Task: estimate the DFT-r2SCAN result for a (11-20)-oriented surface of hexagonal Tl<sub>3</sub>AsO<sub>4</sub> [P6<sub>3</sub>] (top layer Tl, then TlO).
Answer: outward displacement of the outermost Tl atoms relative to the slab centre -0.11 angstrom